formula; system; method; remark; O 1s BE (vs. E_vac of the adsorbate-free surface, one-point calibration to experiment) [eV]; O 1s binding energy shift relative to the substrate peak [eV]
hydroxylated (001) face of anatase-phase TiO2 bearing 4.7 terminal OH groups per square nanometer; "surface O atom (bonded to H, and to C of the adsorbate; accepting an H bond from O, donating an H bond to O; 1.4 Å above the adsorbate-free surface's top heavy atom) beside reacted butanal (turned into C4H9O2 (with OH from the slab, on Ti)), adsorption density 0.78 nm⁻²"; PBEsol ΔSCF on r²SCAN+rVV10 geometries; "the real surface's full reconstruction is left out; other products may be lower"; 538.39; 2.70